First-principles data

Formula & Space group & System & Theory & Remark & Result & measured \\
\hline
YInN2 & P4/mmm & (110) surface, 7.1 Å film & DFT (PBE) & - & theoretical band gap 0.00 eV & - \\
InAl$_3$As$_4$ (indium aluminum arsenide) & Cm & (010) face, t$_{film}$ = 4.1 Å & DFT (r2SCAN) & - & electron affinity 3.60 eV & - \\
Al$_3$In$_3$As$_5$Sb & Cm & v$_{\mathrm{Al}}$[0] defect (site 2 of 3), 36-atom supercell, referenced to the pure elements & DFT (PBE) & doubtful & formation energy 2.80 eV & - \\
Mg4ZnO5 & R-3m & Cl substituting for O (site 3 of 3), 1 in 20 & HSEsol & doubtful & net spin moment of the cell 0.500 μB; largest spin moment on one atom 0.073 μB & - \\
alpha-gadolinium & - & - & DFT (r2SCAN) & - & magnetic moment 7.93 μB per atom & saturation moment per atom = 7.56 μB (extrapolated to 0 K) \\
zinc-blende titanium carbide & F$\bar{4}$3m & B$_{\mathrm{C}}$ defect, 1 in every 16 substituted & HSE03 & - & theoretical widest gap near the Fermi level 0.400 eV; theoretical gap between filled and empty levels 0.000 eV & - \\
h-ScN & P63/mmc & C substituting for N, 1 in 16 & DFT (r2SCAN) & - & lattice constant a 3.728 Å; lattice constant c 4.486 Å; mean distance from the doped site to its 5 nearest neighbours 2.215 Å; change in volume per atom 0.818 % & - \\
HfTiSe$_4$ (hafnium titanium selenide) & P$\bar{3}$m1 & - & DFT-LDA & doubtful: the average over energy may be far from the value at the Fermi level itself, and can even change the other way & density of states within about 0.4 eV of the Fermi level 0.247 states/eV per atom & - \\
cadmium stannate (010) & Pbam & t$_{film}$ = 10.0 Å & DFT-LDA & - & theoretical smallest direct gap 0.736 eV & - \\
CdZnO$_2$ (cadmium zinc oxide) & R$\bar{3}$m & Cl$_{\mathrm{O}}$ defect, 25% Cl doping & DFT (r2SCAN) & - & density of states within about 0.4 eV of the Fermi level 0.075 states/eV per atom & - \\
L12 Fe$_3$Ge & - & Ge$_{\mathrm{Fe}}$[0] defect, 32 atoms/cell & DFT (PBE) & - & density of states within about 0.4 eV of the Fermi level 0.920 states/eV per atom; spin polarisation near the Fermi level -39.02 %; net spin moment of the cell 47.17 μB; largest spin moment on one atom 2.336 μB & - \\
Rb2CO3 & P63/mcm & (10-11) surface, 6.1 Å film & DFT (PBE) & - & theoretical smallest direct gap 2.298 eV & - \\
Nb2O5 & Pbam & N substituting for O (site 2 of 3), 1 in 20 & HSE06@PBE & - & theoretical gap between filled and empty levels 1.933 eV; net spin moment of the cell 1 μB; largest spin moment on one atom 0.244 μB & - \\
Al$_4$AsSb$_3$ & Cm & v$_{\mathrm{Al}}$[0] defect (site 4 of 4), 32 atoms/cell & DFT (PBEsol) & doubtful & net spin moment of the cell 0.065 μB; largest spin moment on one atom 0.010 μB & - \\
Li$_2$Si (lithium silicide) & R$\bar{3}$m & - & DFT (r2SCAN) & - & density of states within about 0.2 eV of the Fermi level 0.171 states/eV per atom & - \\
YMnSi & P4/nmm & (100) surface, 9.7 Å film & DFT (PBEsol) & - & work function 3.56 eV & - \\
Fe-Ni compound Fe$_3$Ni$_2$ & C2/m & - & SevenNet-0 (machine-learned potential) & - & lowest optical phonon at the zone centre (negative if imaginary) 83.20 cm⁻¹ & - \\
Pd-Au-Sn compound PdAuSn$_2$ & P$\bar{3}$m1 & (10$\bar{1}$0) face, t$_{film}$ = 7.3 Å & DFT (PBE) & - & mean distance to the nearest neighbour 2.728 Å; distance between the film's outermost nuclei 5.642 Å; shortest distance between two atoms 2.711 Å & - \\
MoWGeSi$_3$ & Amm2 & - & PET-OMAD-S (machine-learned potential) & - & volume 13.7 Å³ per atom & - \\
GeSb$_2$Se$_2$Te$_2$ & R3m & Bi$_{\mathrm{Te}}$ defect (next to 3 Sb), 1 in every 8 substituted & SevenNet-l3i5 (machine-learned potential) & doubtful: it includes the strain energy of another functional's geometry & substitution energy 0.43 eV & - \\
Al$_6$P$_4$SbAs & Cm & - & PET-MAD-S 1.6 (machine-learned potential) & - & formation energy -0.60 eV per atom & - \\
WTiSi$_2$ (tungsten titanium silicide) & Imm2 & - & DFT (PBE) & - & lattice constant a 3.119 Å; lattice constant b 7.869 Å; lattice constant c 4.833 Å & - \\
Si$_4$Ge$_3$Sn & P3m1 & - & rSCAN & - & density of states within about 0.4 eV of the Fermi level 0.085 states/eV per atom & - \\
magnesium orthosilicate & P$\bar{3}$m1 & F$_{\mathrm{O}}$ defect (site 1 of 2), 1 in every 24 substituted & r2SCAN+D4 & - & net spin moment of the cell 1 μB; largest spin moment on one atom 0.123 μB & - \\
Y$_2$GeSiO$_7$ & Cm & - & SevenNet-0 (machine-learned potential) & - & bulk modulus 129 GPa & - \\
HfSSe & P2/m & ultrathin sheet, 1-layer & PBE+D3(BJ) & - & mean distance to the nearest neighbour 2.583 Å; height between the outermost atoms 3.249 Å; lattice constant a 3.670 Å; lattice constant b 6.343 Å & - \\
GaAl$_3$N$_4$ (gallium aluminum nitride) & P$\bar{4}$2m & Li$_{\mathrm{i}}$[0] defect, -3% biaxial (001) strain, 32-atom supercell, elemental reference states & MACE-MPA-0 (machine-learned potential) & - & formation energy 1.31 eV & - \\
Zn$_2$SSe & R3m & In$_{\mathrm{Zn}}$ defect (next to 3 S and 1 Se), 1 in every 14 substituted & DFT (r2SCAN) & - & largest spin moment on one atom 0.247 μB & - \\
Pb$_2$SSe (100) & P4/nmm & t$_{film}$ = 6.4 Å & DFT (PBEsol) & - & electron affinity 3.99 eV & - \\
Zn$_2$Ca$_2$S$_3$Se (11$\bar{2}$0) & P3m1 & t$_{film}$ = 4.2 Å & DFT (PBE) & - & electron affinity 2.92 eV & - \\
Ba2SrTi3O9 & Amm2 & neutral Ti vacancy (site 1 of 3), 30-atom cell & DFT (PBEsol) & - & mean outward shift of the defect site's first shell of neighbours 0.151 Å; largest shift of a host atom 0.220 Å & - \\
Ru-Pt compound Ru$_2$Pt & Immm & (001) face, t$_{film}$ = 12.4 Å & r2SCAN+D3(BJ)-ATM & doubtful: it includes the strain energy of another functional's geometry & surface energy 3.63 J/m² & - \\